Simulation summary

When an O atom (bonded to 1 In and 2 Ga; to 2 In and 1 Ga without the defect; 2.68 Å from the defect) at interstitial H (charge -1; as H on metal; nearest metals Ga at 1.6 Å, Zn at 1.7 Å, Ga at 3.1 Å, Ga at 3.1 Å and Ga at 3.1 Å) in a-InGaZnO<sub>4</sub> (low density, 5.53 g/cc) is calculated with HSE06 on r2SCAN geometries (remark: such values missed their lab check; a learned potential made the glass; usually not the lowest form at this charge), the ¹⁷O quadrupolar coupling constant C_Q is 4.48 MHz.